Calculated properties

Within PBE0-D3(BJ)//ωB97X-D3(BJ), gaseous SiH3(CF3) (name: (trifluoromethyl)silane) (remark: this method's mean absolute error is over its lab check's limit; the ion is at best metastable) is found to have an adiabatic electron affinity of -0.36 eV.
gaseous CH2CFCF2 was studied in ωB97M-V//ωB97X-D3(BJ) (remark: not checked against measurements), where its adiabatic electron affinity equals 1.18 eV.
gaseous RhMe(CO)4 (name: tetracarbonyl(methyl)rhodium) was studied in ωB97M-V//ωB97X-D3(BJ) (remark: not checked against measurements; the ion is at best metastable), where its adiabatic electron affinity equals 0.47 eV and its anion vertical detachment energy equals 1.46 eV.
Within ωB97M-V//ωB97X-D3(BJ), gaseous Rh(NH3) (name: amminerhodium) (remark: not checked against measurements; unsure, as CCSD(T) disagrees; more diffuse functions might bind the anion more; the ion is at best metastable; a dipole-bound anion wouldn't show in this basis) is found to have an adiabatic electron affinity of -0.01 eV.
Within PBE0-D3(BJ)//ωB97X-D3(BJ), gaseous CH2CHO (name: vinoxy radical) (remark: this method's mean absolute error is over its lab check's limit) is found to have an adiabatic electron affinity of 1.71 eV.
gaseous BiH3 (name: bismuth trihydride) was studied in CCSD(T)//ωB97X-D3(BJ) (remark: not checked against measurements; the ion is at best metastable), where its adiabatic electron affinity equals -0.36 eV and its anion vertical detachment energy equals 0.58 eV.
Within ωB97M-V//ωB97X-D3(BJ), gaseous ZnEt(OH) (name: ethyl(hydroxo)zinc) (remark: not checked against measurements; the ion is at best metastable) is found to have an adiabatic electron affinity of -0.23 eV and an anion vertical detachment energy of 0.35 eV.
Within CCSD(T)//ωB97X-D3(BJ), gaseous P2H4 (name: diphosphane) (remark: not checked against measurements; the ion is at best metastable) is found to have an adiabatic electron affinity of -0.31 eV and an anion vertical detachment energy of 0.63 eV.
Within PBE0-D3(BJ)//ωB97X-D3(BJ), gaseous tBuI (name: tert-butyl iodide) (remark: not checked against measurements) is found to have an adiabatic electron affinity (the anion is in loosely held pieces) of 1.00 eV and an anion vertical detachment energy (the anion is in loosely held pieces) of 2.90 eV.
Within PBE0-D3(BJ)//ωB97X-D3(BJ), gaseous SnMe3Ph (name: trimethyl(phenyl)tin) (remark: not checked against measurements; the ion is at best metastable) is found to have an adiabatic electron affinity of -0.54 eV and an anion vertical detachment energy of 0.72 eV.
Within ωB97M-V//ωB97X-D3(BJ), gaseous Ge(allyl) (name: (allyl)germanium) (remark: not checked against measurements) is found to have an adiabatic electron affinity of 0.63 eV.
Within CCSD(T)//ωB97X-D3(BJ), gaseous dmae (name: 2-dimethylaminoethoxyl radical) is found to have an adiabatic electron affinity of 1.84 eV.
gaseous Ru(MeCp) (name: (methylcyclopentadienyl)ruthenium) was studied in PBE0-D3(BJ)//ωB97X-D3(BJ) (remark: not checked against measurements; a ground state's spin is unsure), where its adiabatic electron affinity equals 0.50 eV and its anion vertical detachment energy equals 0.48 eV.
Within B2GP-PLYP-D3(BJ)//ωB97X-D3(BJ), gaseous SiHEt2 (name: diethylhydridosilicon) is found to have an adiabatic electron affinity of 0.94 eV.
gaseous SiHMe2 (name: hydridodimethylsilicon) was studied in CCSD(T)//ωB97X-D3(BJ), where its adiabatic electron affinity equals 0.97 eV.
gaseous CF2Cl2 (name: dichlorodifluoromethane) was studied in CCSD(T)//ωB97X-D3(BJ) (remark: not checked against measurements), where its adiabatic electron affinity (the anion is much stretched) equals 0.58 eV and its anion vertical detachment energy (the anion is much stretched) equals 2.83 eV.